First-principles data

Crystal & Symmetry & Case & Functional & Remark & Result \\
\hline
Al₃B₅N₅P₃ & Cm, no. 8 & sheet, thickness of 2 layers & DFT (LDA) & - & m_h* (harmonic average over directions) 0.324 m_e \\
KRbCdSiS₄ & I222, no. 23 & - & MGGAC & doubtful & m_h* (harmonic average over directions) 2.004 m_e \\
ZrSn₄S₁₀ & C2/m, no. 12 & sheet, thickness of 2 layers & rVV10 & - & m_h* (harmonic average over directions) 0.411 m_e \\
ZrPt2S2Se4 & Cm & sheet, 2 layers & r2SCAN+D3(BJ) & - & m_h* (harmonic average over directions) 2.536 m_e \\
TiSnPtS₆ & Cm, no. 8 & - & HSEsol & doubtful & m_h* (harmonic average over directions) 0.544 m_e \\
Bi₂Sb₄SeTe₈ & C2/m, no. 12 & sheet, thickness of 2 layers & r2SCAN+D3(BJ) & - & m_h* (harmonic average over directions) 0.626 m_e \\
Mg4SeTe3 & Amm2 & - & DFT (r2SCAN) & - & m_h* (harmonic average over directions) 0.504 m_e; isotropic shear modulus μ (Hill approximation) 14.73 GPa; Young's modulus (Voigt–Reuss–Hill average) 39.39 GPa; Poisson's ratio (Hill) 0.337; polycrystalline longitudinal sound velocity 4.046 km s⁻¹; transverse elastic wave velocity in the polycrystal 2.006 km s⁻¹ \\
InGa₃Al₄Sb₄As₄ & P1, no. 1 & - & DFT (r2SCAN) & - & m_h* (harmonic average over directions) 0.141 m_e; ΔE_mix vs. C2 InGa₃Al₄As₈ and C2 InGa₃Al₄Sb₈ 36.10 meV per atom \\
Zn₂WO₄ & C2/c, no. 15 & - & SOGGA & - & m_h* (harmonic average over directions) 0.460 m_e \\
BaTiS₄ & C2/c, no. 15 & - & SCAN+rVV10 & doubtful & m_h* (harmonic average over directions) 1.155 m_e \\
BaY2O4 & Fd-3m & - & mBJ & - & m_h* (harmonic average over directions) 1.696 m_e \\
Sc2S2Se & Immm & - & r2SCAN+SOC & - & m_h* (harmonic average over directions) 0.358 m_e \\